DFT results

Calculations on an H atom (of a hydroxyl; nearest O at 0.992 and 1.68 Å; its O has Ga at 1.85 Å (which has 4 O), In at 2.18 Å (5 O)) at interstitial H (charge -1; as a hydroxyl; nearest metals Ga at 2.5 Å, In at 2.6 Å, Zn at 2.8 Å, In at 3.0 Å and In at 3.1 Å) in reduced-density amorphous InGaZnO₄ (ρ = 5.24 g cm⁻³) with HSE06 on r²SCAN geometries (remark: such values missed their lab check, which had only other elements; a learned potential made the glass; metals trap two of the electrons, and in HSE06 such forms are almost never as stable as charge +1) yield a quadrupole coupling C_Q of ²H of 0.211 MHz and a field-gradient asymmetry η of 0.10.